DFT results

| formula | space group | method | CIE L* | CIELAB red-green coordinate a* | CIELAB b* | CIELAB chroma C* |
|---|---|---|---|---|---|---|
| YMg$_{3}$Pd$_{4}$ intermetallic | P4/mmm, #123 | DFT (r2SCAN) | 80 | 6 | 6 | 9 |
| Ca3Ga2GeSi | Imm2 | DFT (r2SCAN) | 72 | -1 | -3 | 3 |
| barium platinum silicide (BaPtSi$_{4}$) | C2/m, #12 | DFT (r2SCAN) | 78 | 0.00 | 2 | 2 |
| Ca$_{3}$LaMg$_{8}$ intermetallic | R3m, #160 | DFT (r2SCAN) | 89 | -3 | 17 | 17 |
| LaScAu4In2 | R-3m | DFT (r2SCAN) | 82 | 2 | 11 | 11 |
| TiPd$_{2}$Au$_{2}$ intermetallic | C2/m, #12 | DFT (r2SCAN) | 80 | 1 | -5 | 5 |
| SrIn$_{4}$ intermetallic | Cmcm, #63 | DFT (r2SCAN) | 89 | 0.00 | 0.00 | 0.00 |
| SrAu6In4 | P-6 | DFT (r2SCAN) | 86 | 2 | 6 | 6 |
| silver telluride (Ag$_{8}$Te) | I4/mmm, #139 | DFT (r2SCAN) | 83 | 5 | 6 | 7 |
| PdRh3Te6 | R3 | DFT (r2SCAN) | 77 | -1 | -2 | 2 |
| ScCu5Ga2 | P4/mmm | DFT (r2SCAN) | 77 | 2 | 4 | 4 |
| Ag$_{3}$Au$_{2}$Zn$_{8}$ intermetallic | R$\bar{3}$m, #166 | DFT (r2SCAN) | 87 | -1 | 0.00 | 1 |